Computed values

When perovskite CsCaH3 is calculated with r²SCAN + SOC, the valence spin splitting is 0.00 meV, the valence spin splitting coefficient α is 0.00 eV Å, the conduction spin splitting is 0.00 meV and the conduction spin splitting coefficient α is 0.00 eV Å.

We ran r²SCAN + SOC on CaLa2S4 in I-42d and found that its valence spin splitting is 0.00 meV and its conduction spin splitting is 0.00 meV.

We ran r²SCAN + SOC on SrSnSe2 in Pmn21 and found that its valence spin splitting is 20 meV and its conduction spin splitting is 91 meV.

When BaCa(SeO4)2 in R-3 is calculated with r²SCAN + SOC, the valence spin splitting is 0.00 meV, the valence spin splitting coefficient α is 0.00 eV Å, the conduction spin splitting is 0.00 meV and the conduction spin splitting coefficient α is 0.00 eV Å.

We ran r²SCAN + SOC on RhSeF in C2/m and found that its valence spin splitting is 0.00 meV, its valence spin splitting coefficient α is 0.00 eV Å, its conduction spin splitting is 0.00 meV and its conduction spin splitting coefficient α is 0.00 eV Å.

When CaTi2WO8 in C2/m is calculated with r²SCAN + SOC, the valence spin splitting is 0.00 meV, the valence spin splitting coefficient α is 0.00 eV Å, the conduction spin splitting is 0.00 meV and the conduction spin splitting coefficient α is 0.00 eV Å.

When CaSn3Br8 in R-3m is calculated with r²SCAN + SOC, the valence spin splitting is 0.00 meV, the valence spin splitting coefficient α is 0.00 eV Å, the conduction spin splitting is 0.00 meV and the conduction spin splitting coefficient α is 0.00 eV Å.

We ran r²SCAN + SOC on AlSiAsS in P3m1 and found that its valence spin splitting is 0.00 meV, its conduction spin splitting is 0.00 meV and its conduction spin splitting coefficient α is 0.05 eV Å.

We ran r²SCAN + SOC on AgBiW2O8 in C2/m and found that its valence spin splitting is 0.00 meV, its valence spin splitting coefficient α is 0.00 eV Å, its conduction spin splitting is 0.00 meV and its conduction spin splitting coefficient α is 0.00 eV Å.

We ran r²SCAN + SOC on Tl2Pt(CN)4 in P21/c and found that its valence spin splitting is 0.00 meV, its valence spin splitting coefficient α is 0.00 eV Å, its conduction spin splitting is 0.00 meV and its conduction spin splitting coefficient α is 0.00 eV Å.

When Li5La5Si4N12 in P-4b2 is calculated with r²SCAN + SOC, the valence spin splitting is 0.00 meV and the conduction spin splitting is 0.00 meV.

When La2Ta3O8S2 in Pnnm is calculated with r²SCAN + SOC, the valence spin splitting is 0.00 meV, the valence spin splitting coefficient α is 0.00 eV Å, the conduction spin splitting is 0.00 meV and the conduction spin splitting coefficient α is 0.00 eV Å.

We ran r²SCAN + SOC on AcNbO4 in I41/a and found that its valence spin splitting is 0.00 meV, its valence spin splitting coefficient α is 0.00 eV Å, its conduction spin splitting is 0.00 meV and its conduction spin splitting coefficient α is 0.00 eV Å.

We ran r²SCAN + SOC on Ag2SnSiS4 in Pmn21 and found that its valence spin splitting is 15 meV and its conduction spin splitting is 35 meV.

When Sr2ZnBi2 in Pbcm is calculated with r²SCAN + SOC, the valence spin splitting is 0.00 meV, the valence spin splitting coefficient α is 0.00 eV Å, the conduction spin splitting is 0.00 meV and the conduction spin splitting coefficient α is 0.00 eV Å.

When CsRbTlF3 in P21/m is calculated with r²SCAN + SOC, the valence spin splitting is 0.00 meV, the valence spin splitting coefficient α is 0.00 eV Å, the conduction spin splitting is 0.00 meV and the conduction spin splitting coefficient α is 0.00 eV Å.

When RbCuThS3 in Cmcm is calculated with r²SCAN + SOC, the valence spin splitting is 0.00 meV, the valence spin splitting coefficient α is 0.00 eV Å, the conduction spin splitting is 0.00 meV and the conduction spin splitting coefficient α is 0.00 eV Å.

When Na2ScGaBr6 in R3 is calculated with r²SCAN + SOC, the valence spin splitting is 0.00 meV, the valence spin splitting coefficient α is 0.09 eV Å and the conduction spin splitting is 2 meV.

When C18H8F6N2 in P21/c is calculated with r²SCAN + SOC, the valence spin splitting is 0.00 meV, the valence spin splitting coefficient α is 0.00 eV Å, the conduction spin splitting is 0.00 meV and the conduction spin splitting coefficient α is 0.00 eV Å.

When K2CaCl4 in Pbam is calculated with r²SCAN + SOC, the valence spin splitting is 0.00 meV, the valence spin splitting coefficient α is 0.00 eV Å, the conduction spin splitting is 0.00 meV and the conduction spin splitting coefficient α is 0.00 eV Å.

When C7H12N2O3 in P-1 is calculated with r²SCAN + SOC, the valence spin splitting is 0.00 meV, the valence spin splitting coefficient α is 0.00 eV Å, the conduction spin splitting is 0.00 meV and the conduction spin splitting coefficient α is 0.00 eV Å.

When CsK2CdCl5 in Immm is calculated with r²SCAN + SOC, the valence spin splitting is 0.00 meV, the valence spin splitting coefficient α is 0.00 eV Å, the conduction spin splitting is 0.00 meV and the conduction spin splitting coefficient α is 0.00 eV Å.

We ran r²SCAN + SOC on HgHfCl6 in R-3 and found that its valence spin splitting is 0.00 meV, its valence spin splitting coefficient α is 0.00 eV Å, its conduction spin splitting is 0.00 meV and its conduction spin splitting coefficient α is 0.00 eV Å.

We ran r²SCAN + SOC on Li3CuO2F2 in Cmmm and found that its valence spin splitting is 0.00 meV, its valence spin splitting coefficient α is 0.00 eV Å, its conduction spin splitting is 0.00 meV and its conduction spin splitting coefficient α is 0.00 eV Å.